First-principles data

Within GW (G₀W₀@r²SCAN), BaW2TeO9 in P2_1, #4 is found to have a calculated smallest valence-to-conduction band separation at the same k-point of 5.40 eV, a quasiparticle renormalization factor Z at the VBM of 0.77, a CBM quasiparticle weight Z of 0.80, a calculated energy gap including spin-orbit interaction of 5.20 eV and a calculated minimum direct band gap with spin-orbit coupling of 5.33 eV.

RbPb3Cl7 in C2/m was studied in HSE06, where its calculated smallest valence-to-conduction band separation at the same k-point equals 4.29 eV, its calculated energy gap including spin-orbit interaction equals 3.54 eV and its calculated minimum direct band gap with spin-orbit coupling equals 3.68 eV.

Within HSE06, fcc Kr is found to have a calculated smallest valence-to-conduction band separation at the same k-point of 8.69 eV, a calculated energy gap including spin-orbit interaction of 8.44 eV and a calculated minimum direct band gap with spin-orbit coupling of 8.44 eV. In experiments on it, the band gap is 11.7 eV (solid, 20 K, optical absorption) and the band gap is 11.7 eV (solid, from Wannier series limit, n=2 and 3 lines, optical exciton series).

Within HSE06, C26H34N4O6S2 in P-1 is found to have a calculated smallest valence-to-conduction band separation at the same k-point of 4.26 eV and a calculated energy gap including spin-orbit interaction of 4.26 eV.

Sr5Al2Bi6 in Pbam, #55 was studied in r²SCAN+rVV10, where its calculated smallest valence-to-conduction band separation at the same k-point equals 0.08 eV and its calculated energy gap including spin-orbit interaction equals 0.00 eV.

MgAl2Te3Se in P1, #1 was studied in HSE06, where its calculated smallest valence-to-conduction band separation at the same k-point equals 2.97 eV, its calculated energy gap including spin-orbit interaction equals 2.72 eV and its calculated minimum direct band gap with spin-orbit coupling equals 2.72 eV.

Li3SbSe3 in R3c, #161 was studied in HSE06, where its calculated smallest valence-to-conduction band separation at the same k-point equals 2.91 eV, its calculated energy gap including spin-orbit interaction equals 2.72 eV and its calculated minimum direct band gap with spin-orbit coupling equals 2.88 eV.

Within HSE06, Rb2SnO3 in Cmcm, #63 is found to have a calculated smallest valence-to-conduction band separation at the same k-point of 3.93 eV, a calculated energy gap including spin-orbit interaction of 3.94 eV and a calculated minimum direct band gap with spin-orbit coupling of 3.94 eV.

Within r²SCAN+rVV10, Li2Tl2GeTe4 in Fmm2, #42 is found to have a calculated smallest valence-to-conduction band separation at the same k-point of 0.79 eV and a calculated energy gap including spin-orbit interaction of 0.60 eV.

Within HSE06, Dy3TmS6 in R-3, #148 (remark: 4f levels left out) is found to have a calculated smallest valence-to-conduction band separation at the same k-point of 3.64 eV.

Within HSE06, TiSiTe3 in R-3, #148 is found to have a calculated smallest valence-to-conduction band separation at the same k-point of 1.41 eV and a calculated energy gap including spin-orbit interaction of 1.10 eV.

Within HSE06, MgP4O11 in Cmce, #64 is found to have a calculated smallest valence-to-conduction band separation at the same k-point of 7.31 eV and a calculated energy gap including spin-orbit interaction of 7.31 eV.

Within HSE06, RbHgIrF6 in P312, #149 is found to have a calculated smallest valence-to-conduction band separation at the same k-point of 2.29 eV, a calculated energy gap including spin-orbit interaction of 1.75 eV and a calculated minimum direct band gap with spin-orbit coupling of 1.89 eV.

SrAgPoF in P4/nmm, #129 was studied in HSE06, where its calculated smallest valence-to-conduction band separation at the same k-point equals 1.28 eV, its calculated energy gap including spin-orbit interaction equals 0.60 eV and its calculated minimum direct band gap with spin-orbit coupling equals 0.60 eV.

Within HSE06, KTP-type KSnO(PO4) is found to have a calculated smallest valence-to-conduction band separation at the same k-point of 5.19 eV, a calculated energy gap including spin-orbit interaction of 5.19 eV and a calculated minimum direct band gap with spin-orbit coupling of 5.19 eV.

Sr2MnO4 in I4/mmm, #139 was studied in GW (G₀W₀@r²SCAN), where its calculated smallest valence-to-conduction band separation at the same k-point equals 2.58 eV, its calculated energy gap including spin-orbit interaction equals 2.55 eV, its quasiparticle renormalization factor Z at the VBM equals 0.70 and its CBM quasiparticle weight Z equals 0.70.